## intermetallic CsNaSn2 [P2_1/c]
mBJ results
calculated mBJ band gap: 1.28 eV

## intermetallic Cs2RbLiSn4 [Cmcm]
HSE06 results
calculated Eg: 1.4 eV

## manganese iron silicide Mn5FeSi2 [P-4m2]
r²SCAN results
volume: 12 Å3/atom

## cesium rubidium yttrium fluoride Cs3Rb3Y2F12 [R3]
r²SCAN results
ΔEf: -3.5 eV per atom

## Cs2PbSn [C2/c]
HSE06 results
calculated Eg: 1.3 eV

## cesium cobalt oxide Cs2Co2O5 [Cccm]
r2SCAN+U results
total magnetic moment per atom: 0.0 Bohr magnetons per atom

## BPH3F5 [P-1]
r2SCAN+D4 results
density ρ: 2.16 g/cm^3

## Li2HfTeO6 [R3]
r2SCANh results
calculated min. direct gap: 5.39 eV
density ρ: 6.57 g/cm^3
energy above the convex hull of competing phases: -13 meV/atom